DFT results

Calculations on the reaction Mo(CO)6 → Mo(CO)5* + CO at a full inhibitor layer of trichloro(propyl)silane (bound by Si(nPr)Cl3 + H* → SiC3H7Cl2* + HCl; 2.6 per nm²) on a-Si3N4 surface bearing 4.3 NH2 groups and 4.3 NH groups per nm² (1.16 nm² cell) with r2SCAN+rVV10 (remark: one patch of a glass that a learned potential made; the slab has a lower form) yield a net Bader charge of the reacting N atom at the TS of -1.54 e, a net Bader charge of the reacting Mo atom at the TS of 1.44 e and a net Bader charge of the reacting C atom at the TS of 1.12 e.